DFT results

compound	symmetry	case	functional	isotropic ¹¹B hyperfine coupling a [MHz]	axial ¹¹B hyperfine coupling b (A∥ = a + 2b) [MHz]	quadrupole coupling eQVzz/h of ¹¹B [MHz]	net spin on the atom (in its Voronoi cell) [electrons]
BN	F-43m	C on B's site next to a vacancy of B, charge +1, spin 3/2, about Cs symmetry, nucleus: B with 4 N at 1.53 to 1.58 Å, 1.53 Å from the atom with the most spin, mean of 4 alike	PBEsol on HSE06 geometries	-4.55	0.94	0.31	0.002